DFT results

We ran r2SCAN+D4 on arsenic selenide [P2_1/c] and found that its D_calc is 4.49 g/cm^3 and its energy above the convex hull of competing phases is 24 meV/atom. Measurements on As2Se3 (amorphous) find a density of 4.63 g/cm³.
When Y8Rh3Pd21 [Fm-3m] is calculated with r²SCAN, the D_calc is 9.89 g/cm^3, the energy above the convex hull of competing phases is 34 meV/atom, the E_coh is 5.04 eV per atom and the N(EF) is 0.47 per eV per atom.